We ran PBEsol ΔSCF on r2SCAN geometries on a complex of carbon substituting for arsenic and tellurium substituting for arsenic in GaAs (charge 0, atom: Te with 4 Ga at 2.67 to 2.76 Å, part of the defect) (remark: such values missed their lab check, which had only other elements; one k-point can split like atoms by about 0.3 eV) and found that its Te 3d core-level shift with respect to Te_As in the +1 charge state is -0.29 eV.

When an adsorbed Cu monomer on ML 1T-ZrS2 is calculated with rev-vdW-DF2 (remark: the same calculation in r2SCAN+rVV10 missed its lab check on metal adatoms), the energy change on adsorbing an isolated atom on the surface (negative if bound) is -2.920 eV.

When a surface O atom (bonded to Si, and to Sb of the adsorbate; 0.4 Å below the adsorbate-free surface's top heavy atom) beside the adsorbed product of the step O-H* + SbI3 → O-SbI2* + HI on OH-terminated α-cristobalite SiO2(101) bearing 4.9 single Si–OH groups per square nanometer (coverage 0.61 per nm²) is calculated with HSE06 ΔSCF on r2SCAN+rVV10 geometries (remark: its lab check passed, but had no case like this; the product may have lower forms; less sure, as electrons probably drifted into a level that the hole pulls down), the O 1s binding energy (referenced to the vacuum level of the adsorbate-free surface, calibrated to one measured line) is 536.93 eV and the O 1s core-level shift with respect to the substrate line is -1.02 eV.

When rhombohedral (R3m) InGaZnO4 in which 4% of the Ga is replaced by W ([W] = 4.9×10²⁰ cm⁻³) (crystal with Ga and Zn in separate layers, periodic array of neutral dopants, at the undoped r2SCAN lattice, site symmetry 3m, no spin-orbit coupling) is calculated with LAK on r2SCAN geometries (remark: the same calculation in HSE06 missed its lab check; another form is close in energy, and other methods may prefer it), the εF − εv is 2.756 eV, the upward shift of the absorption onset energy is 0.778 eV, the electron optical effective mass is 0.364 m₀ and the unscreened Drude plasma energy is 1.36 eV.

We ran PBEsol on r2SCAN geometries on an extra Fe atom in organosilicate low-k glass (SiCOH) with one methyl group bonded to each Si (charge -1, Fermi level at mid-gap, mean over cells' lowest sites) (remark: not checked against measurements; the glass is a bond-switching model) and found that its solution energy relative to bulk Fe is 5.96 eV and its E_sol vs. isolated Fe atom is 0.30 eV.

We ran r2SCAN with semicore states on an O atom (bonded to 3 In and 1 Ga at 2.04 to 2.34 Å) in indium gallium oxide (amorphous, 2 In per 1 Ga) (defect-free, quenched sample 5) (remark: such values missed their lab check; a learned potential made the glass) and found that its electric quadrupole coupling constant C_Q of the O-17 nucleus is 2.82 MHz.

We ran PBEsol ΔSCF on r2SCAN+rVV10 geometries on a C atom (in CH3; bonded to 3 H, and to Si of the surface) of reacted Pt(MeCp)Me3 (split into C8H13Pt (on Si) and CH3 (on Si)) on Si(100)-p(2×2) (clean, buckled dimers) (coverage 0.85 per nm²) (remark: not checked against measurements; other products may be lower) and found that its core-level C 1s binding-energy shift (relative to C bonded to 3 H and Pt in gaseous Pt(MeCp)Me3) is -0.32 eV.

When a surface Pt atom (bonded to H and 9 Pt; 0.1 Å above the adsorbate-free surface's top heavy atom; one of 2 alike) beside reacted dicobalt hexacarbonyl tert-butylacetylene (split into C12H9Co2O6 (on Pt) and H (on Pt)) on clean Pt(111) (coverage 0.94 per nm²) is calculated with r2SCAN+rVV10 (remark: other products may be lower), the length of the Pt–H bond is 1.80 angstrom, the Pt-Pt bond length (min) is 2.71 angstrom and the longest Pt–Pt bond length is 2.88 angstrom.

When Bi cluster with 2 atoms on Ir(111) (lowest form found, unreacted with the surface) is calculated with RPBE (remark: the same calculation in r2SCAN+rVV10 missed its lab check), the energy per atom to break the cluster up completely into isolated adatoms on the surface is -0.05 eV, the energy required to detach a single atom from the cluster onto the bare surface as an isolated adatom is -0.10 eV and the mean adsorption energy per atom relative to free atoms (positive = exothermic) is 3.59 eV.

We ran ωB97M-V//ωB97X-D3(BJ) on the reactant complex of the gas-phase protolysis WCl5 + H2O2 → W(OOH)Cl4 + HCl (doublet) (remark: not checked against measurements; strong spin-orbit coupling is left out) and found that its enthalpy relative to the separated reactants at 298 K is -63.1 kJ mol⁻¹.

When gaseous TaOI (name: iodooxotantalum) is calculated with PBE0-D3(BJ)//ωB97X-D3(BJ) (remark: not checked against measurements; a ground state's spin is unsure; lacks much of the ion's spin-orbit lowering), the AEA is 1.78 eV.

When the elementary step Ni(PF3)2* → Ni(PF3)* + PF3* over (Ni,Si)-terminated NiSi(010) indexed with b < a < c is calculated with rev-vdW-DF2 (remark: this method missed its lab check), the forward barrier Ea,fwd, referenced to the adsorbed reactant is 0.57 eV.

When the removal of one surface atom as TiBr4(g) on C54-TiSi2(001), restructured from the clean surface, after adsorbing 15.3 Br per nm² (1.57 nm² cell) is calculated with rev-vdW-DF2//r2SCAN+rVV10 (remark: not checked against measurements; a lower structure may exist; a rebuilt layer, which a real surface needn't reach; an upper bound; r2SCAN+rVV10's magnetism here may be an artefact), the energy required for removal at the least strongly held site found, any ligands being taken from the surface is 2.32 eV.

When interstitial O in the subsurface of Si-terminated IrSi(011) (axes b < a < c, the most weakly bound atom of an adsorbed layer of 10.2 O atoms/nm² (8 per cell), with the others left on the surface, most stable site 2.15 to 4.3 Å deep) is calculated with r2SCAN+rVV10 on rescaled rev-vdW-DF2 geometries (remark: the same calculation in rev-vdW-DF2 missed its lab check on pure metals; the layer reconstructs the surface, and other reconstructions may be lower), the energy with respect to surface-adsorbed O is 3.27 eV.

We ran DFT (PBEsol) on the band of the Ru-C stretch of CH bonded to two C and Ru (2 modes per cell) at the reacting site after the step O-H* + Ru(EtCp)(dmpd) → O-Ru(EtCp)* + Hdmpd (dmpd = 2,4-dimethylpentadienyl) on hydroxylated (-111) surface of monoclinic HfO2 with 2.3 terminal OH/nm² and 2.3 bridging OH/nm² (1.3 nm² cell) (remark: not checked against measurements; the product may have lower forms) and found that its IR intensity per cell with the field normal to the surface is 0.9 km/mol.

We ran r2SCAN meta-GGA on tetragonal MoSi2(110)/β-Si3N4(0001) coincidence interface with Ti substituting for Mo (one solute atom per 0.53 nm², matched at 3:1 surface cells, rotated by 29.9°, Si3N4 strained by 3.1% and 2.8%) (remark: not checked against measurements; an idealized interface, with no sites tried inside the Si3N4) and found that its E_seg at the most stable segregation site, relative to a substitutional site in bulk MoSi2 (negative if bound) is -0.44 eV.

We ran HSE06 hybrid DFT on Al on Mg's site next to Ti on Mg's site in MgO in Fm-3m (charge 0, spin 3/2, about C2v symmetry, nucleus: O with 5 Mg at 2.00 to 2.10 Å and 1 Ti at 2.23 Å, 2.23 Å from the atom with the most spin, mean of 2 alike, the lower in isotropic coupling's size of 2 such) and found that its ¹⁷O A-tensor eigenvalue of smallest magnitude is 0.81 MHz, its ¹⁷O A-tensor eigenvalue of intermediate magnitude is -2.81 MHz, its ¹⁷O A-tensor eigenvalue of largest magnitude is -2.97 MHz and its core-polarization contribution to the ¹⁷O isotropic hyperfine coupling constant is 0.97 MHz.

When the reaction Ta(CH3O)2(NH2)* + H* → Ta(CH3O)(NH2)* + CH3OH* on N-terminated ε-TaN(10-11) is calculated with harmonic transition-state theory on rev-vdW-DF2 (remark: this method missed its lab check on barriers; probably too high; only an estimate, as no saddle converged), the 200 °C forward rate constant per site at unit coverages, log10(k/s⁻¹) is -1.7, the 300 °C forward rate constant per site at unit coverages, log10(k/s⁻¹) is 1.3, the 400 °C forward rate constant per site at unit coverages, log10(k/s⁻¹) is 3.4 and the log10 of the site-normalized backward rate constant in s⁻¹ at unit coverages, 300 °C is 13.1.

When the C_O-H complex near the amorphous Al2O3/bixbyite In2O3(001) interface (0.4 Å into the amorphous Al2O3 from interface 1) is calculated with r2SCAN meta-GGA (remark: one site in one model; the passivant doesn't stay bonded at the defect; a nearby site is lower; a lower state of another sort isn't counted; includes a wider rearrangement of the stack; an unsure charge correction; its depth differs with its charge; the same calculation in HSE06 missed its lab check), the thermodynamic charge transition level ε(+7/+5) above the valence-band maximum of bixbyite In2O3 is 0.60 eV.

When V-doped Σ3 (111)[1-10] symmetric tilt grain boundary in bcc Mo (one solute atom per 0.69 nm²) is calculated with RPBE (remark: only its sign in r2SCAN was checked against measurements), the Rice-Wang embrittlement energy per solute atom, signed negative for embrittlers and positive for cohesion enhancers, solute not redistributed after cleavage is 0.17 eV.

When a complex of germanium substituting for zirconium and titanium substituting for zirconium in baddeleyite (ZrO2) (charge 0, atom: O with 1 Ge at 1.89 Å and 2 Zr at 2.20 to 2.23 Å, 1.9 Å from the defect) is calculated with r2SCAN meta-GGA, the O Bader charge q (ground state) is -1.30 e and the change in O Bader charge relative to the perfect crystal is 0.06 e.

We ran binary-encounter-Bethe (BEB) theory on G0W0 levels//ωB97X-D3(BJ) on gaseous Zn(OMe) (name: methoxozinc) (remark: not checked against measurements) and found that its electron-impact total ionization cross section (TICS) at 70 eV is 8.21 Å², its electron-impact total ionization cross section (TICS) at 100 eV is 8.26 Å², its electron-impact total ionization cross section (TICS) at 200 eV is 7.12 Å², its electron-impact total ionization cross section (TICS) at 500 eV is 4.64 Å² and its electron-impact total ionization cross section (TICS) at 1000 eV is 2.98 Å².

When the gas-phase dissociative ionization e⁻ + Cr(CO)4(NMe3) → Cr(CO)3(NMe3)⁺ + CO + 2 e⁻ is calculated with PBE0-D3(BJ)//ωB97X-D3(BJ) (remark: not checked against measurements; a ground state's spin is unsure), the thermochemical threshold Eth(0 K) is 7.58 eV.

When C on O's site next to Ti on Hf's site in HfZrO4 in Pc (polar orthorhombic phase, Hf and Zr in alternate (001) planes, charge -2, on the O site with 2 Hf at 2.12 to 2.24 Å and 2 Zr at 2.15 to 2.26 Å) is calculated with r2SCAN meta-GGA, the O Bader charge (mean of 3 atoms, 2.3 Å from defect centre) is -1.30 e, the Bader partial charge q on one oxygen atom lying 2.5 Å from the defect center is -1.31 e, the Bader partial charge q on one zirconium atom lying 2.6 Å from the defect center is 2.50 e, the Bader partial charge q on one hafnium atom lying 2.7 Å from the defect center is 2.56 e, the Bader partial charge q on one oxygen atom lying 2.7 Å from the defect center is -1.34 e and the Bader partial charge q on one zirconium atom lying 2.9 Å from the defect center is 2.54 e.